When the reaction Ru(cymene)(chd) → Ru(chd)* + cymene* (Ru(cymene)(chd) = (1,3-cyclohexadiene)(p-cymene)ruthenium) on bare C54-TiSi2(001) (1.57 nm² cell) is calculated with r2SCAN+rVV10 (remark: other bonds change too; the saddle covers only part of the step; the saddle may be that of another motion; the slab has a lower form), the smallest of the 6 scissile ruthenium–carbon bond distances at the transition state is 2.30 Å, the longest of the 6 scissile Ru–C bond lengths in the TS geometry is 4.06 Å and the lower bound on the imaginary frequency of the transition state is 46 cm⁻¹. When the reaction Ru(tmm)(CO)3 → Ru(tmm)(CO)2* + CO* (Ru(tmm)(CO)3 = tricarbonyl(trimethylenemethane)ruthenium) on (2×2)-O/Ru(0001) with 1/4 ML of O at hcp sites (surface cell area 1.01 nm²) is calculated with r2SCAN+rVV10, the d<sub>TS</sub>(Ru–C) of the bond cleaved in the reaction is 2.16 Å and the lower bound on the imaginary frequency of the transition state is 133 cm⁻¹. When the reaction Ru(chd)(CO)3 → Ru(chd)(CO)2* + CO* (Ru(chd)(CO)3 = tricarbonyl(1,3-cyclohexadiene)ruthenium) on bare W(110) (1.13 nm² cell) is calculated with r2SCAN+rVV10, the d<sub>TS</sub>(Ru–C) of the bond cleaved in the reaction is 2.92 Å, the lower bound on the imaginary frequency of the transition state is 28 cm⁻¹ and the zero-point correction to the TS energy referenced to the separated reactants is -0.10 eV. When the reaction Ru(chd)(CO)3 → Ru(chd)(CO)2* + CO (Ru(chd)(CO)3 = tricarbonyl(1,3-cyclohexadiene)ruthenium) on H-capped silicon (100)-(2×1) surface, one H on each atom of the dimers (surface cell area 1.18 nm²) is calculated with r2SCAN+rVV10, the d<sub>TS</sub>(Ru–C) of the bond cleaved in the reaction is 2.60 Å, the lower bound on the imaginary frequency of the transition state is 101 cm⁻¹ and the zero-point correction to the TS energy referenced to the separated reactants is -0.05 eV. When the reaction Ru(dmbd)(CO)3 → Ru(dmbd)(CO)2* + CO* (Ru(dmbd)(CO)3 = tricarbonyl(2,3-dimethylbutadiene)ruthenium) on Mo(110)-(2×1)-O (0.5 ML, threefold hollow sites) (surface cell area 1.12 nm²) is calculated with r2SCAN+rVV10, the d<sub>TS</sub>(Ru–C) of the bond cleaved in the reaction is 2.73 Å, the lower bound on the imaginary frequency of the transition state is 59 cm⁻¹ and the zero-point correction to the TS energy referenced to the separated reactants is -0.03 eV.